DFT results

| crystal | symmetry | method | electric field gradient V_zz at Rb [×10²¹ V/m²] | η of the EFG at Rb | Rb quadrupolar coupling magnitude [MHz] | highest nuclear quadrupole resonance frequency of rubidium [MHz] | electric field gradient V_zz at Li [×10²¹ V/m²] | η of the EFG at Li |
|---|---|---|---|---|---|---|---|---|
| RbLiSnSe2 | C2/m | r2SCAN+rVV10 | -2.07 | 0.77 | 6.68 | 3.66 | 0.039 | 0.29 |